Mo2C (Pbcn), -1% biaxial strain in the (001) plane by DFT (LDA) => mean density of states in a window of roughly ±0.4 eV centred on E<sub>F</sub> 0.537 states/eV per atom, strain energy 4.527 meV per atom, mean in-plane stress σ<sub>∥</sub> (positive = tensile) -6.223 GPa